Heusler MnCo2Si (Fm-3m, no. 225), (001) in-plane biaxial strain of +0.5% by LAK -> density of states within about 0.2 eV of the Fermi level 0.272 states/eV per atom, mean Fermi velocity 5.948 10⁵ m/s, spin polarisation near the Fermi level 87.85 %, largest spin moment on one atom 3.214 μB; vs expt.: unstrained MnCo2Si (L21, Fm-3m): ordered moment = 3.6 μB (for Mn)
rock-salt TaC (Fm-3m) by LAK -> density of states within about 0.2 eV of the Fermi level 0.297 states/eV per atom, mean Fermi velocity 10.16 10⁵ m/s